DFT results

We ran r2SCAN meta-GGA on diffusion of interstitial cobalt in Si (neutral charge state, unpaired electrons: 1) and found that its migration barrier (in all three dimensions) is 0.25 eV.
We ran r2SCAN meta-GGA on diffusion of interstitial boron in GaP (1+ charge state) and found that its migration barrier (in all three dimensions) is 0.86 eV.
When diffusion of interstitial gallium in ZrO$_{2}$ (monoclinic, 3+ charge state) is calculated with CCSD(T) embedded in RPA+ (remark: this method missed its lab check), the migration barrier (within the (1 0 0) plane) is 2.45 eV.
When Ga migration by the interstitial mechanism in ZnS (zinc-blende, charge +3) is calculated with CCSD(T) embedded in RPA+ (remark: this method missed its lab check), the migration barrier (in all three dimensions) is 2.20 eV.
When diffusion of interstitial zinc in La$_{2}$O$_{3}$ [P-3m1, no. 164] (hexagonal, 2+ charge state) is calculated with HSE06 hybrid DFT (remark: The lowest form's or the saddle's largest moves, in the smaller cell and then in HSE06, add up to over 0.8 Å, so HSE06's value is less sure), the migration barrier (within the (0 0 1) plane) is 0.26 eV.
When migration of the sulfur vacancy in tetradymite (Bi$_{2}$Te$_{2}$S) [R-3m, no. 166] (ion charge: -2, path: the easiest) is calculated with HSE06 on a learned potential's paths, the migration barrier is 1.45 eV.
When Ti migration by the interstitial mechanism in CaF2 [Fm-3m] (fluorite-type, charge +2, unpaired electrons: 2) is calculated with HSE06 hybrid DFT, the migration barrier (in all three dimensions) is 3.39 eV.
When B migration by the vacancy mechanism in YRh4B4 [P42/nmc] (path: the easiest) is calculated with r2SCAN on a learned potential's paths, the migration barrier is 1.64 eV.
When Ti migration by the interstitial mechanism in ZnSe [F-43m] (zinc-blende, charge +1, unpaired electrons: 3) is calculated with HSE06 hybrid DFT (remark: The search reached its limit of time before it had tried every likely hop, so a lower path is likelier than usual; If the spin changes on the way, to 1 unpaired electrons, the barrier in r2SCAN could be as low as 1.28 eV), the migration barrier (in all three dimensions) is 1.68 eV.
When diffusion of interstitial phosphorus in Sc$_{2}$O$_{3}$ [Ia-3, no. 206] (bixbyite, 1- charge state) is calculated with r2SCAN meta-GGA, the migration barrier (in all three dimensions) is 1.21 eV.
When diffusion of interstitial tantalum in Ge (1+ charge state, unpaired electrons: 2) is calculated with RPA+ on HSE06's orbitals (remark: The program warned of gap_may_close), the migration barrier (in all three dimensions) is 1.23 eV.
We ran CCSD(T) embedded in RPA+ on diffusion of interstitial silver in HfSiO$_{4}$ (zircon-type, 1+ charge state) (remark: this method missed its lab check) and found that its migration barrier (along [0 0 1]) is 0.04 eV.
When Sn migration by the interstitial mechanism in ZnTe [F-43m] (zinc-blende, charge 0) is calculated with r2SCAN meta-GGA, the migration barrier (in all three dimensions) is 0.35 eV.
When diffusion of interstitial sulfur in Si$_{3}$N$_{4}$ [P6$_{3}$/m, no. 176] (β-phase, neutral charge state) is calculated with r2SCAN meta-GGA, the migration barrier (along [0 0 1]) is 0.77 eV.
When Pt migration by the interstitial mechanism in InGaAs2 [P-4m2] (ordered zinc-blende, charge +1, unpaired electrons: 1) is calculated with r2SCAN meta-GGA (remark: The search reached its limit of time before it had tried every likely hop, so a lower path is likelier than usual), the migration barrier (at least along [1 -1 0]) is 0.74 eV and the upper bound on the migration barrier (in all three dimensions) is 0.80 eV.
We ran r2SCAN meta-GGA on diffusion of interstitial vanadium in GaAs (2+ charge state, unpaired electrons: 3) and found that its migration barrier (in all three dimensions) is 1.44 eV.